{"formula": "low-density a-InGaZnO4 (ρ = 4.75 g/cm³)", "case": "H atom (neighbours Ga at 1.55 Å (which has 4 O); nearest O at 2.55 and 2.63 Å) at interstitial H (charge -1; as H on metal; nearest metals Ga at 1.6 Å, In at 2.6 Å, Zn at 2.7 Å, In at 3.4 Å and Ga at 3.6 Å)", "xc": "r²SCAN", "remark": "such values missed their lab check, which had only other elements; a learned potential made the glass; usually not the lowest form at this charge", "²H quadrupole coupling constant C_Q [MHz]": 0.070, "EFG asymmetry parameter η": 0.10}
{"formula": "amorphous In-Ga-Zn-O (In:Ga:Zn = 5:1:6)", "case": "H atom (of a hydroxyl; nearest O at 0.971 and 2.18 Å; its O has Zn at 2.05 Å (which has 4 O), In at 2.10 Å (6 O), In at 2.54 Å (6 O)) at interstitial H (charge +1; as a hydroxyl; nearest metals Zn at 2.2 Å, Zn at 2.5 Å, In at 2.6 Å, In at 2.7 Å and Ga at 2.9 Å)", "xc": "HSE06 on r2SCAN geometries", "remark": "such values missed their lab check, which had only other elements; a learned potential made the glass", "²H quadrupole coupling constant C_Q [MHz]": 0.285, "EFG asymmetry parameter η": 0.01}